* AlIr (Pm-3m, #221), Mg on the Ir site (MgIr): LAK + defect scattering theory (remark: not checked against measurements; spin-orbit coupling would change it) residual resistivity per atomic percent in the dilute limit 5.35 μΩ cm per at.%
* surface-bound AlF on the (111) facet of rhodium, 1.01 nm² cell: r2SCAN+rVV10//rev-vdW-DF2 (remark: not checked against measurements; the slab's lower magnetic state isn't used) integral adsorption energy per adsorbate at 1.0 nm⁻² (negative if bound) -3.70 eV, integral adsorption energy per adsorbate at 7.9 nm⁻² (negative if bound) -4.21 eV, integral adsorption energy per adsorbate at 8.9 nm⁻² (negative if bound) -4.14 eV, integral adsorption energy per adsorbate at 11.9 nm⁻² (negative if bound) -4.08 eV, integral adsorption energy per adsorbate at 13.9 nm⁻² (negative if bound) -3.86 eV, integral adsorption energy per adsorbate at 14.9 nm⁻² (negative if bound) -3.69 eV
* a-SiO2 (4.1 OH/nm²), reaction O-[C3H9Si]* + Hf(NO3)4 → O-Hf(NO3)3* + [C3H9Si]NO3 at a full inhibitor layer of (dimethylamino)trimethylsilane (bound by SiMe3(NMe2) + H* → SiC3H9* + C2H7N; 2.8 per nm²), less one molecule per cell,, 1.45 nm² cell, gas at 10 Pa: transition-state theory on optB88-vdW//r2SCAN+rVV10 (remark: not checked against measurements; one patch of a glass that a learned potential made; the slab has a lower form; with estimated vibrations) lg(k/s⁻¹) for the reaction starting from the adsorbed state, 250 °C -6.1
* gas-phase bond fission of GaH(NH3) yielding Ga(NH3) + H: CCSD(T)//ωB97X-D3(BJ) (remark: not checked against measurements) bond cleavage energy at 0 K 2.85 eV
* monoclinic hafnium oxide, W on the Hf site (WHf), in its lowest form at each charge: DD-r2SCAN (remark: not checked against measurements) relaxation volume in charge state +1 with the Fermi level at the valence band maximum -5.0 Å³, V_rel (q = +1, E_F = CBM) -3.8 Å³
* 4H-silicon carbide, B interstitial (B_i), net spin 0 μB at charge +3 and 1 μB at charge +2, in a metastable form at charge +3: HISS (remark: such values missed their lab check) vertical emission energy for radiative capture of an electron by the defect in charge state +3 2.09 eV, vertical defect-to-conduction-band transition energy, initial charge +2 3.23 eV, vertical luminescence energy for valence-band hole capture, initial defect charge +2 0.46 eV, vertical valence-band-to-defect transition energy, initial charge +3 1.59 eV
* interstitial F at the (112)[1-10] symmetric tilt grain boundary in C11b WSi2, one solute atom per 0.82 nm²: r²SCAN (remark: not checked against measurements) ΔE_seg for the preferred segregation site, vs an interstitial site in bulk WSi2 (<0 = bound) -3.39 eV
* clean TiN(100), reaction [C6H3N3]H* + RuO4 → [C6H3N3]ORuO2(OH)* at a full inhibitor layer of benzotriazole (bound by benzotriazole → C6H4N3* + ½ H2; 5.0 per nm²), less one molecule per cell,, 1.78 nm² cell: rev-vdW-DF2//r2SCAN+rVV10 (remark: not checked against measurements) transition-state energy relative to the separated reactants 0.33 eV, adsorbed-product state energy with respect to the isolated reactants -1.24 eV
* a-SiOCN containing 11 at.% H (Si40O40N18C10H14 cell), one N2 molecule, at one cell's lowest site, centred 3.18 Å from the nearest atom of the undisturbed glass, closest contact N to H 2.84 Å, at rest: r2SCAN+rVV10 (remark: the glass is a bond-switching model; for the intact gas, which may also react with the glass) net charge of the molecule from Bader analysis 0.00 e, molecular bond length 1.112 Å, largest single-atom displacement of the glass network 0.03 Å, energy cost of deforming the glass 0.00 eV
* wurtzite Al0.75Sc0.25N containing 4.17 at.% yttrium relative to total cations, stress-free, one quasi-random Al34Sc12Y2N48 cell, lowest unconstrained path found for polarization reversal in 48 formula units: r2SCAN+rVV10 (remark: not checked against measurements) activation barrier for ferroelectric switching 71.1 meV per formula unit
* the reaction CH3CH2CHCH2* → CH3CHCHCH2* + H* on Ir(111): r2SCAN+rVV10//rev-vdW-DF2 (remark: not checked against measurements) surface reaction energy ΔE, each adsorbate in its own cell -0.65 eV
* perovskite-structured CaZrO3, stress-free, space group Pnma, pseudocubic axes a ≤ b ≤ c: r2SCAN+rVV10 unit-cell edge length a 3.995 Å, cell parameter along the b axis 4.003 Å, lattice constant c 4.003 Å, V/f.u. 63.97 Å³